First-principles data

polar orthorhombic (Pca21) ZrO2 with N on 1.56% of the anion sites and F on 1.56% of the anion sites, σ = 0, Zr32O62NF supercell by r2SCAN+rVV10 => average Bader charge of Zr 2.68 e, average Bader charge of O -1.35 e, average Bader charge of N -1.67 e, average Bader charge of F -0.82 e
polar orthorhombic (Pca21) ZrO2 with uncompensated vacancies on 1.56% of the O sites, stress-free, Zr32O63 cell by r2SCAN+rVV10 => average Bader charge of Zr 2.65 e, average Bader charge of O -1.35 e
polar o-phase of ZrO2 (Pca2₁), (111) film, biaxial in-plane strain of +2% by r2SCAN+rVV10 => average Bader charge of Zr 2.69 e, average Bader charge of O -1.35 e
O-deficient t-ZrO2 (P42/nmc) with 1.56% of O sites vacant and uncompensated, pseudomorphic to the polar phase's (111) plane biaxially strained by -2%, adopting its own minimum-energy orientation, Zr32O63 cell by r2SCAN+rVV10 => average Bader charge of Zr 2.66 e, average Bader charge of O -1.35 e